First-principles data

Pd<sub>2</sub>In<sub>3</sub> in P-3m1 by RPBE + Boltzmann transport (remark: the same calculation in r2SCAN missed its lab check) → electron-phonon resistivity at 295 K along [100] 11.3 micro-ohm cm, c-axis phonon-limited resistivity at 295 K 17.9 micro-ohm cm, directionally averaged electron-phonon resistivity at 295 K 12.9 micro-ohm cm
underdense amorphous InGaZnO<sub>4</sub> of density 5.53 g/cm³, In atom (with a share of the trapped electrons; neighbours O at 2.15, 2.15, 2.27 and 2.45 Å; nearest metal In at 2.97 Å; 3.25 Å from the defect) at interstitial H (charge -1; as a hydroxyl; nearest metals Ga at 2.4 Å, In at 2.6 Å, In at 2.7 Å, Ga at 2.7 Å and Ga at 2.9 Å) by r²SCAN (remark: such values missed their lab check, which had only other elements; a learned potential made the glass; metals trap two of the electrons, and in HSE06 such forms are almost never as stable as charge +1) → C_Q (e²qQ/h) of ¹¹⁵In -233 MHz, electric field gradient asymmetry parameter 0.67